We ran PET-OMAD-S (machine-learned potential) on pyrite-type RuS2 (No. 205) (-3% uniaxial strain along [111]) and found that its elastic strain energy is 9.938 meV atom⁻¹ and its uniaxial stress (+ tensile, − compressive) is -7.356 GPa.
When ordered Cd0.75Zn0.25S (No. 156) (-1.2% biaxial strain in the (0001) plane) is calculated with PET-OMAD-S (machine-learned potential), the elastic strain energy is 2.162 meV atom⁻¹ and the avg. in-plane stress (+ = tension) is -1.234 GPa.
When Y2Si2O7 (P21/m) (-2% uniaxial strain along [100]) is calculated with PBEsol, the elastic strain energy is 1.726 meV atom⁻¹ and the uniaxial stress (+ tensile, − compressive) is -2.077 GPa.
We ran PET-MAD-S 1.6 (machine-learned potential) on ordered CdS0.6Se0.4 (No. 160) (-1% biaxial strain in the (11-20) plane) and found that its elastic strain energy is 1.228 meV atom⁻¹ and its avg. in-plane stress (+ = tension) is -0.717 GPa.
When TiMo3Fe8 (P3m1) (-1% uniaxial strain along [0001]) is calculated with EAM (force field), the elastic strain energy is 0.984 meV atom⁻¹ and the uniaxial stress (+ tensile, − compressive) is -2.369 GPa.
We ran MACE-MPA-0 (machine-learned potential) on WGe2 (I4/mmm) (+1.5% uniaxial strain along [001], other dimensions held) and found that its elastic strain energy is 3.338 meV atom⁻¹ and its uniaxial stress (+ tensile, − compressive) is 4.398 GPa.
We ran PBE on Ga4P3N (No. 8) (-1.2% biaxial strain in the (010) plane) and found that its elastic strain energy is 3.250 meV atom⁻¹ and its avg. in-plane stress (+ = tension) is -2.359 GPa.
We ran PBEsol on ordered Mg0.5Zn0.5O (No. 156) (+1.5% biaxial strain in the (0001) plane) and found that its elastic strain energy is 2.987 meV atom⁻¹ and its avg. in-plane stress (+ = tension) is 2.687 GPa.
When ε-TiH2 (I4/mmm) (+0.5% biaxial strain in the (110) plane) is calculated with PET-OMat-S (machine-learned potential), the elastic strain energy is 0.022 meV atom⁻¹ and the avg. in-plane stress (+ = tension) is 0.115 GPa.
We ran bond-order (force field) on Cd3Se2Te (No. 156) (+3.6% shear strain between [1-100] and [11-20]) and found that its elastic strain energy is 2.215 meV atom⁻¹ and its shear stress τ is 0.656 GPa.
We ran MACE-MPA-0 (machine-learned potential) on VW3MoC4N (Cm) (+0.75% uniaxial strain along [100]) and found that its elastic strain energy is 0.910 meV atom⁻¹ and its uniaxial stress (+ tensile, − compressive) is 3.880 GPa.
We ran PBEsol on ordered Mo0.5W0.5O3 (No. 99) (+2.25% biaxial strain in the (001) plane) and found that its elastic strain energy is 18.57 meV atom⁻¹ and its avg. in-plane stress (+ = tension) is 9.697 GPa.
When a two-dimensional structure of CuI (+3% uniaxial strain in its plane, at right angles to a shortest lattice vector) is calculated with PET-OMat-S (machine-learned potential), the elastic strain energy is 3.447 meV atom⁻¹ and the 2D uniaxial stress σ (positive in tension) is 0.837 N/m.
When Ca6SiGeO2 (No. 44) (+2.4% uniaxial strain along [100]) is calculated with MACE-MPA-0 (machine-learned potential), the elastic strain energy is 3.776 meV atom⁻¹ and the uniaxial stress (+ tensile, − compressive) is 2.322 GPa.
We ran PET-OMAD-S (machine-learned potential) on spinel MgGa2O4 (No. 227) (-1% biaxial strain in the (001) plane) and found that its elastic strain energy is 1.395 meV atom⁻¹ and its avg. in-plane stress (+ = tension) is -2.070 GPa.
When AgCuAl2 (P4mm) (+1.5% uniaxial strain along [100]) is calculated with PET-OMat-S (machine-learned potential), the elastic strain energy is 1.072 meV atom⁻¹ and the uniaxial stress (+ tensile, − compressive) is 1.398 GPa.
When TaCr5N6 (P-6m2) (+3% biaxial strain in the (0001) plane, other dimensions held) is calculated with MACE-MPA-0 (machine-learned potential), the elastic strain energy is 24.40 meV atom⁻¹ and the avg. in-plane stress (+ = tension) is 14.19 GPa.
When GeSi5 (No. 156) (+1% biaxial strain in the (0001) plane) is calculated with PET-OMAD-S (machine-learned potential), the elastic strain energy is 2.360 meV atom⁻¹ and the avg. in-plane stress (+ = tension) is 1.841 GPa.
We ran PBEsol on rock-salt BaTe (+3.6% uniaxial strain along [001], other dimensions held) and found that its elastic strain energy is 11.04 meV atom⁻¹ and its uniaxial stress (+ tensile, − compressive) is 2.228 GPa.
When monoclinic LaTaO4 (+0.5% uniaxial strain along [010]) is calculated with PET-OMAD-S (machine-learned potential), the elastic strain energy is 0.994 meV atom⁻¹ and the uniaxial stress (+ tensile, − compressive) is 0.408 GPa.
We ran SevenNet-l3i5 (machine-learned potential) on TaSiC2 (No. 156) (-3.6% uniaxial strain along [0001], other dimensions held) and found that its elastic strain energy is 18.51 meV atom⁻¹ and its uniaxial stress (+ tensile, − compressive) is -13.89 GPa.
We ran PBE on BaSrIrO4 (No. 107) (-4.5% uniaxial strain along [100]) (remark: doubtful) and found that its elastic strain energy is 7.850 meV atom⁻¹.
We ran PET-MAD-S 1.6 (machine-learned potential) on InBAsSb (Pmm2) (-0.5% biaxial strain in the (001) plane) (remark: doubtful: it relaxed to a cell whose proportions differ from the given one's by over 8%) and found that its elastic strain energy is 0.329 meV atom⁻¹ and its avg. in-plane stress (+ = tension) is -0.470 GPa.
When Ag5CuSn2 (Pmm2) (-3% biaxial strain in the (100) plane) is calculated with PBE, the elastic strain energy is 11.46 meV atom⁻¹ and the avg. in-plane stress (+ = tension) is -3.530 GPa.